Calculated properties

Within optB88-vdW, Cs2ScO6Cl (Fm-3m) is found to have a volume of 14.6 Å³ per atom. rhombohedral Li$_2$MgZnN$_2$ (R3m) was studied in optB88-vdW, where its volume equals 10.3 Å³ per atom. monoclinic ordered Hf$_{0.75}$Ti$_{0.25}$O$_2$ (C2/m) was studied in AM05, where its volume equals 11.9 Å³ per atom. Within PET-OMAD-S+D3(BJ) (machine-learned potential), monoclinic SrBi$_2$O$_4$ (C2/m) is found to have a volume of 16.5 Å³ per atom. Within LDA, tetragonal ordered Sn$_{0.3}$Si$_{0.7}$ (I$\bar{4}$m2) (-1.5% (001) biaxial strain) is found to have a volume of 23.0 Å³ per atom. cubic MnFePtAl (F$\bar{4}$3m) was studied in MACE-MPA-0 (machine-learned potential), where its volume equals 13.5 Å³ per atom. K2AlTlTe4 (I-42m) was studied in SevenNet-0 (machine-learned potential), where its volume equals 36.0 Å³ per atom. InTeS (Cmcm) (at 4.5 GPa) was studied in HSE06, where its volume equals 24.4 Å³ per atom. cubic YAg$_2$Al (Fm$\bar{3}$m) was studied in PBEsol, where its volume equals 19.1 Å³ per atom. tetragonal CaGa$_2$SiN$_4$ (I$\bar{4}$2m) (at 6 GPa) was studied in r²SCAN+D3(BJ), where its volume equals 11.1 Å³ per atom. ZrTiNi2Ge4 (P4mm) (at 10 GPa) was studied in PET-OMat-S (machine-learned potential), where its volume equals 14.4 Å³ per atom. Within MS2, CuAu-ordered Ga$_{0.5}$Al$_{0.5}$N is found to have a volume of 10.8 Å³ per atom.